At the r²SCAN level, ScCrRh4Al2 [P4/mmm] shows a field gradient Vzz (Sc) of -0.02 ×10²¹ V/m², a field gradient Vzz (Cr) of 0.98 ×10²¹ V/m², a field gradient's asymmetry (Cr) of 0.75, a quadrupole coupling size (Cr) of 3.55 MHz, a highest NQR line (Cr) of 1.94 MHz and a field gradient Vzz (Rh) of -1.20 ×10²¹ V/m². According to r²SCAN, CrNi6Rh2 [C2/m] has a field gradient Vzz (Cr) of 2.07 ×10²¹ V/m², a field gradient's asymmetry (Cr) of 0.06, a quadrupole coupling size (Cr) of 7.49 MHz, a highest NQR line (Cr) of 3.75 MHz, a field gradient Vzz (Rh) of -3.34 ×10²¹ V/m² and a field gradient's asymmetry (Rh) of 0.26.